Simulation summary

compound  case  theory  remark  result
low-cristobalite SiO2 (101) facet terminated by single silanols at 4.9/nm²  N atom (bonded to 2 C and Al; accepting an H bond from O; one of 2 alike) of intact adsorbed Al(NMe2)3, surface coverage 0.61 nm⁻²  r2SCAN ΔSCF on r2SCAN+rVV10 geometries  its lab check passed, but had no case like this; at best metastable, as a reacted form is lower  N 1s core-level binding energy (CLBE, from the surface's pre-adsorption vacuum level, aligned to one measured peak) 403.56 eV
β-Si3N4(0001) with 6.0 NH2 and 6.0 NH per nm²  N atom (in C7H13HfN2; bonded to 2 H and Hf; donating an H bond to N) of the adsorbed product of the step N-Hf(C5H5)(NMe2)2* + NH3 → N-Hf(C5H5)(NH2)(NMe2)* + HNMe2 (earlier: HfCp(NMe2)3 binds at N-H and loses NMe2 as HNMe2), coverage 0.67 per nm²  PBEsol ΔSCF on r2SCAN+rVV10 geometries  its lab check passed, but had no case like this; the product may have lower forms  N 1s core-level binding energy (CLBE, from the surface's pre-adsorption vacuum level, aligned to one measured peak) 401.44 eV; E_B(N 1s) − E_B(substrate N 1s) 0.89 eV